First-principles data

AgNaTe (Pnma); r²SCAN; enthalpy of formation -0.66 eV atom⁻¹
NH4H2PO2 (Cmme); GGA-PBE; enthalpy of formation -0.79 eV atom⁻¹ [measured: formation enthalpy = -180 kcal/mol (298 K)]
indium(I) iodide (Pm-3m); HSEsol; enthalpy of formation -0.43 eV atom⁻¹ [measured: InI (Cmcm): formation enthalpy = -116.3 kJ/mol (298 K)]
BaW2O7 (P-6m2); HSE; enthalpy of formation -2.40 eV atom⁻¹
BeSiO3 (Pbcm); HSE; enthalpy of formation -2.89 eV atom⁻¹
SrRu2O6 (R32); r²SCAN; enthalpy of formation -1.52 eV atom⁻¹
cobalt hydroxide (C2/m); r²SCAN; enthalpy of formation -1.05 eV atom⁻¹ [measured: Co(OH)2 (P-3m1): formation enthalpy = -539.7 kJ/mol, or -1.119 eV/atom (298 K, pink form)]
CeMg2Si2-type Pd2BaAs2; r²SCAN; enthalpy of formation -0.85 eV atom⁻¹